First-principles data

Formula; Space group; System; Method; Volume of the crystal at 600 K, by ab initio dynamics [Å³ per atom]
Ca₆Sn₂NH; Fm3̄m; temperature: 600, phases: crystal; r2SCAN; 24.45
ThTeSe₂; P2₁/m; temperature: 600, phases: crystal; r2SCAN+rVV10; 31.53